{"formula": "Li2N4NbZr2", "sg": "R-3m, no. 166", "xc": "PBEsol", "magnetic moment [Bohr magnetons per atom]": 0.00}
{"formula": "BaBiPo2Te", "sg": "P2_1/m, no. 11", "xc": "rev-vdW-DF2", "magnetic moment [Bohr magnetons per atom]": 0.00}
{"formula": "TlBiS2", "sg": "I41/amd", "xc": "r2SCAN+rVV10", "magnetic moment [Bohr magnetons per atom]": 0.00}
{"formula": "SrHf2S4", "sg": "P2/m", "xc": "r2SCAN", "magnetic moment [Bohr magnetons per atom]": 0.00}